compound  system  method  remark  result
a Si dangling bond (backed by two Si and one O) near the interface of HfO2 on Si(001)  0.4 Å into the Si from interface 1, the upper (001) face of Si against HfO2, total charge 0, reaction: Si-H + H2O → Si-OH + H2  r2SCAN meta-GGA  one path at one site in one model; more than one step, with one saddle converged; the reactants have a lower arrangement; the start differs between HSE06 and r2SCAN; not checked against measurements  forward barrier 0.98 eV
O vacancy near the SiO2/GaN interface, polar faces of GaN  2.8 Å into the amorphous SiO2 from interface 2, the N face, (000-1), of GaN against SiO2, total charge 0, reaction: Si-Si + H2 → Si-H + H-Si  r2SCAN meta-GGA  one path at one site in one model; not checked against measurements  forward barrier 1.10 eV; reverse barrier 2.78 eV; reaction energy (final less initial state) -1.67 eV
threefold-coordinated Si atom with one dangling bond and three Si neighbours, near the interface between HfSiO4 and Si(001)  0.6 Å into the Si from interface 1, the upper (001) face of Si against HfSiO4, total charge 0, reaction: Si-H + HF → Si-F + H2  HSE06 hybrid DFT  one path at one site in one model; not checked against measurements  forward barrier 1.44 eV; reverse barrier 1.68 eV; reaction energy (final less initial state) -0.24 eV
an As dangling bond (backed by two Ga and one Al) near the interface of Al2O3 on As-terminated GaAs(001)  1.0 Å into the GaAs from interface 2, the lower As-terminated (001) face of GaAs against Al2O3, total charge 0, reaction: As-H + H2O → As-OH + H2  r²SCAN+rVV10  one path at one site in one model; more than one step, with one saddle converged; not checked against measurements  forward barrier 2.65 eV; reverse barrier 2.88 eV
an O vacancy near the interface of SiO2 on Si(001) (model 3)  0.1 Å into the amorphous SiO2 from interface 1, total charge 0, reaction: Si-Si + H2O → Si-OH + H-Si  r²SCAN+rVV10  one path at one site in one model; not checked against measurements  forward barrier 1.74 eV; reverse barrier 2.39 eV; reaction energy (final less initial state) -0.64 eV
a regular O atom near the interface of SiO2 on Si0.5Ge0.5(001) strained to Si  0.5 Å into the amorphous SiO2 from interface 1, total charge +1, reaction: H in a bond of the channel → H on the interface's O  HSE06 hybrid DFT  one path at one site in one model; the reactants have a lower arrangement; not checked against measurements  forward barrier 1.45 eV; reaction energy (final less initial state) 0.10 eV
near-interface Si dangling bond with three C back-bonds at SiO2 on both polar faces of 4H-SiC, in model 3  0.6 Å into the 4H-SiC from interface 1, the Si face, (0001), of 4H-SiC against SiO2, total charge 0, reaction: Si• + HCl → Si-Cl + H  HISS  one path at one site in one model; the released atom ends up bonded, not free; not checked against measurements  forward barrier 0.63 eV; reverse barrier 3.30 eV; reaction energy (final less initial state) -2.67 eV
threefold-coordinated Ge atom with one dangling bond and three Ge neighbours, near the interface between GeO2 and Ge(001)  1.5 Å into the Ge from interface 2, total charge 0, reaction: Ge-H + H2O → Ge-OH + H2  HSE06 hybrid DFT  one path at one site in one model; not checked against measurements  forward barrier 1.93 eV
regular Si-O bond near the interface of the (100) face of orthorhombic HfO2 on amorphous SiO2  0.6 Å into the amorphous SiO2 from interface 1, total charge 0, reaction: Si-O + H2 → Si-H + H-O  r²SCAN+rVV10  one path at one site in one model; may include a change elsewhere in the stack; not checked against measurements  forward barrier 2.85 eV; reverse barrier 0.56 eV; reaction energy (final less initial state) 2.29 eV